DFT results

Re3As7 (space group Im-3m, #229); DFT-PBE; net magnetic moment μ: 0.0 Bohr magnetons per atom
lanthanum antimonide (LaSb) (space group P63/mmc, #194); DFT-PBE; net magnetic moment μ: 0.0 Bohr magnetons per atom
Cr3(BO3)2 (space group C2/m, #12); r²SCAN+U; net magnetic moment μ: 0.0 Bohr magnetons per atom
HfRuSi (space group Ima2, #46); DFT-PBE; net magnetic moment μ: 0.0 Bohr magnetons per atom
Ba2Bi2O5 (space group P21/c, #14); DFT-PBE; net magnetic moment μ: 0.0 Bohr magnetons per atom
GaAsO3 (space group R-3); r²SCAN+rVV10; net magnetic moment μ: 0.0 Bohr magnetons per atom
SrMn2AsF3 (space group I-4m2, #119); DFT-r2SCAN (remark: the magnetic order is undecided); net magnetic moment μ: 0.7 Bohr magnetons per atom
Ba3Y2Cu2PtO10 (space group C2/m, #12); DFT-r2SCAN; net magnetic moment μ: 0.0 Bohr magnetons per atom
Mg2NbNi3Sb3 (space group Imm2, #44); DFT-r2SCAN; net magnetic moment μ: 0.0 Bohr magnetons per atom
Ho3Pt4Si4 (space group Immm); DFT-PBE (remark: 4f moments left out); net magnetic moment μ: 0.0 Bohr magnetons per atom
ZrNbNi (space group Pnma); DFT-r2SCAN; net magnetic moment μ: 0.0 Bohr magnetons per atom
SrFeN (space group Cmcm, #63); DFT-r2SCAN; net magnetic moment μ: 0.0 Bohr magnetons per atom